[r²SCAN] Ru2ZrSi (Cmcm), 99Ru Mössbauer spectrum: isomer shift against Ru metal (Ru) = -0.27 mm/s, quadrupole coupling (Ru) = -0.67 mm/s, field gradient Vzz (Ru) = -8.66 ×10²¹ V/m², field gradient's asymmetry (Ru) = 0.78
[r²SCAN] CuCo4S8 (F-43m): interband ε2 (0.5 eV) = 65, interband ε2 (0.75 eV) = 23, interband ε2 (1 eV) = 7.8, interband ε2 (1.25 eV) = 9.5, interband ε2 (1.5 eV) = 9.3, interband ε2 (2 eV) = 10
[r²SCAN with spin–orbit coupling] C16H12F3NO4 (P-1): valence spin splitting = 0.00 meV, valence spin splitting coefficient α = 0.00 eV Å, conduction spin splitting = 0.00 meV, conduction spin splitting coefficient α = 0.00 eV Å
[r²SCAN] Fe2Ni8Rh (C2/m): states at the Fermi level per eV per atom of its element (Fe 3d) = 0.50, states at the Fermi level per eV per atom of its element (Ni 3d) = 0.88, states at the Fermi level per eV per atom of its element (Rh 4d) = 0.49
[r²SCAN+rVV10] C10H4AgN2S8 (Pnnm): permittivity at 633 nm (ε1) = 4.3, permittivity at 633 nm (ε2) = 0.18
[r²SCAN] SrGeN2 (I-42d): shear modulus = 62.0 GPa, Young's modulus = 159 GPa, Poisson ratio = 0.28, density = 5.45 g/cm³, hydrostatic bulk modulus = 112 GPa, universal anisotropy index = 1.2
[r²SCAN+rVV10] La8SbP3Te4 (R-3m): states at Fermi level with spin-orbit coupling = 0.41 per eV per atom
[r²SCAN+rVV10] ScPaTe4 (C2/m): band centre from the valence band top (filled shells, Te 5s) = -10.29 eV, electrons per atom (filled shells, Te 5p) = 4.3, band centre from the valence band top (filled shells, Te 5p) = -1.89 eV
[r²SCAN+U] Mn3Cr(PO4)6 (R3): electrons per atom (filled shells, O 2p) = 4.9, band centre from the valence band top (filled shells, O 2p) = -2.98 eV
[HSE06] Rb3CaHg2F9 (P-3m1): computed least direct gap = 3.95 eV, computed band gap with spin-orbit coupling = 3.84 eV, computed least direct gap with spin-orbit coupling = 3.84 eV
[r²SCAN] Ca2Pd5Au12 (R-3m): mean Bader charge (Ca) = 1.53 e, mean Bader charge (Pd) = -0.05 e, mean Bader charge (Au) = -0.23 e
[r²SCAN] GdSF (P4/nmm): net magnetic moment = 0.0 μB per atom